r2SCAN+rVV10 gives the (100) face of ZrNi₂Cu in I4/mmm, no. 139 (slab thickness = 3.8 Å) an average DOS within approximately ±0.2 eV of the Fermi level of 1.045 states/eV per atom.
r2SCAN predicts that the (010) face of Ta₅Mo in Cmmm, no. 65 (slab thickness = 20.8 Å) has an average DOS within approximately ±0.2 eV of the Fermi level of 1.128 states/eV per atom.
PBEsol predicts that a (100) slab of Ca₃Mg₂Al₇ (thickness: approx. 14 Å, indexing: ordered cell) (remark: doubtful: a label or description may not fit the structure that was computed) has an average DOS within approximately ±0.2 eV of the Fermi level of 0.448 states/eV per atom.
TM predicts that the (001) face of CaAuAl₂ in Cmcm, no. 63 (slab thickness = 3.5 Å) has an average DOS within approximately ±0.2 eV of the Fermi level of 0.898 states/eV per atom.
PBEsol gives a (11-20) film of Ag3Al (about 9 Å thick, with Mg for the outermost Ag) (remark: doubtful) an average DOS within approximately ±0.2 eV of the Fermi level of 0.225 states/eV per atom.
HSE06 predicts that a (111) film of CmPd3 (about 7 Å thick) (remark: not the ground state) has an average DOS within approximately ±0.2 eV of the Fermi level of 0.223 states/eV per atom, a spin polarization P close to the Fermi level of 16.10 % and a maximum atom-resolved spin moment of 6.835 μ_B.
LDA predicts that the (100) face of TiAu₄ in I4/m, no. 87 (slab thickness = 9.7 Å) has an average DOS within approximately ±0.2 eV of the Fermi level of 0.629 states/eV per atom.
HSE06 predicts that the (100) face of Co₂PtPd in P4/nmm, no. 129 (slab thickness = 4.0 Å) has an average DOS within approximately ±0.2 eV of the Fermi level of 0.253 states/eV per atom, a spin polarization P close to the Fermi level of -4.74 % and a maximum atom-resolved spin moment of 2.450 μ_B.
r2SCAN predicts that the (110) face of MgHf₂Ir₃ in P4/mmm, no. 123 (slab thickness = 6.7 Å) (remark: doubtful) has an average DOS within approximately ±0.2 eV of the Fermi level of 0.547 states/eV per atom.
PBEsol predicts that the (0001) face of Fe₆Ga in R3̄m, no. 166 (slab thickness = 17.1 Å) has an average DOS within approximately ±0.2 eV of the Fermi level of 1.038 states/eV per atom and a maximum atom-resolved spin moment of 2.933 μ_B.
SCAN+rVV10 predicts that the (100) face of SrHg₂In₂ in I4/mmm, no. 139 (slab thickness = 9.1 Å) (remark: doubtful) has an average DOS within approximately ±0.2 eV of the Fermi level of 0.499 states/eV per atom.
BEEF-vdW predicts that the (001) face of Zr₂Pd₂Au in Cmcm, no. 63 (slab thickness = 9.7 Å) has an average DOS within approximately ±0.2 eV of the Fermi level of 0.826 states/eV per atom.
PBEsol predicts that the (101) face of CaY₄Pt₅ in P4/mmm, no. 123 (slab thickness = 13.5 Å) has an average DOS within approximately ±0.2 eV of the Fermi level of 0.568 states/eV per atom.
HSEsol predicts that a (001) film of Ir2RhAl8 (about 11 Å thick (on the ordered crystal's own axes)) has an average DOS within approximately ±0.2 eV of the Fermi level of 0.242 states/eV per atom.
PBEsol gives the (112̄0) face of RuCoCu₂Al₆ in P3m1, no. 156 (slab thickness = 6.1 Å) an average DOS within approximately ±0.2 eV of the Fermi level of 0.551 states/eV per atom.
PBEsol gives the (0001) face of RhCo₄ in R3̄m, no. 166 (slab thickness = 10.1 Å) an average DOS within approximately ±0.2 eV of the Fermi level of 1.148 states/eV per atom, a spin polarization P close to the Fermi level of -26.87 % and a maximum atom-resolved spin moment of 1.803 μ_B.
HSE06 predicts that the (101) face of TiAu₂ in I4/mmm, no. 139 (slab thickness = 12.7 Å) has an average DOS within approximately ±0.2 eV of the Fermi level of 0.340 states/eV per atom, a spin polarization P close to the Fermi level of 14.12 % and a maximum atom-resolved spin moment of 1.166 μ_B.
PBEsol predicts that Mg₄IrPtIn₂ in P6̄m2, no. 187 has an average DOS within approximately ±0.2 eV of the Fermi level of 0.500 states/eV per atom, a Voigt–Reuss–Hill shear modulus of 30.19 GPa, a polycrystalline Young's modulus (Hill) of 81.64 GPa, a c11 of 157.9 GPa, a c12 of 107.0 GPa and a c13 of 42.19 GPa.
r2SCAN gives the (010) face of FePt₃Cu₂ in Cmmm, no. 65 (slab thickness = 5.8 Å) an average DOS within approximately ±0.2 eV of the Fermi level of 0.531 states/eV per atom, a spin polarization P close to the Fermi level of -45.56 % and a maximum atom-resolved spin moment of 3.611 μ_B.
HSE06 predicts that the (110) face of FeCoSb₄ in P2/m, no. 10 (slab thickness = 8.4 Å) has an average DOS within approximately ±0.2 eV of the Fermi level of 0.076 states/eV per atom, a spin polarization P close to the Fermi level of 99.04 % and a maximum atom-resolved spin moment of 2.652 μ_B.
r2SCAN+rVV10 gives the (101) face of Al₈Si in I4/mmm, no. 139 (slab thickness = 14.4 Å) (remark: doubtful) an average DOS within approximately ±0.2 eV of the Fermi level of 0.427 states/eV per atom.
PBEsol predicts that the (110) face of RuRhAl₂ in Fm3̄m, no. 225 (slab thickness = 8.4 Å) has an average DOS within approximately ±0.2 eV of the Fermi level of 0.557 states/eV per atom.
HSE06 predicts that the (001) surface of IrIn3 in Cmcm (8.7 Å film) has an average DOS within approximately ±0.2 eV of the Fermi level of 0.394 states/eV per atom.
PBEsol predicts that a (100) slab of TiNb₂Ga₂ (around 14 Å in thickness, indices relative to the ordered structure's axes, outermost Ga exchanged for Al) has an average DOS within approximately ±0.2 eV of the Fermi level of 0.845 states/eV per atom, a spin polarization P close to the Fermi level of -5.70 % and a maximum atom-resolved spin moment of 0.413 μ_B.
r2SCAN gives the (100) face of BaAu₂GaGe in P4/nmm, no. 129 (slab thickness = 6.9 Å) an average DOS within approximately ±0.2 eV of the Fermi level of 0.627 states/eV per atom.
r2SCAN+SOC gives the (101) face of YScAs in P4/nmm, no. 129 (slab thickness = 10.8 Å) an average DOS within approximately ±0.2 eV of the Fermi level of 1.130 states/eV per atom.
vdW-DF-C09 gives the (110) surface of TiV2Ir in Ama2 (7.8 Å film) an average DOS within approximately ±0.2 eV of the Fermi level of 1.329 states/eV per atom.
HSE12 predicts that La₂Rh₂In in P4/mbm, no. 127 (remark: doubtful) has an average DOS within approximately ±0.2 eV of the Fermi level of 0.392 states/eV per atom.
r2SCAN gives the (010) surface of MoCoGe4 in Pmc21 (16.1 Å film) an average DOS within approximately ±0.2 eV of the Fermi level of 0.538 states/eV per atom.
PBEsol predicts that the (001) surface of FePd2Ni6 in C2/m (10.8 Å film) has an average DOS within approximately ±0.2 eV of the Fermi level of 1.192 states/eV per atom, a spin polarization P close to the Fermi level of -72.67 % and a maximum atom-resolved spin moment of 2.926 μ_B.
PBEsol gives a (010) slab of lead dioxide (PbO₂) (~15 Å thick, outermost O replaced by S) an average DOS within approximately ±0.2 eV of the Fermi level of 0.125 states/eV per atom.
PBEsol predicts that Co₄Ni₅ in I4/mmm, no. 139 has an average DOS within approximately ±0.2 eV of the Fermi level of 0.993 states/eV per atom, a spin polarization P close to the Fermi level of -68.58 %, a Voigt–Reuss–Hill shear modulus of 118.8 GPa, a polycrystalline Young's modulus (Hill) of 305.4 GPa, a c11 of 426.7 GPa and a c12 of 93.61 GPa.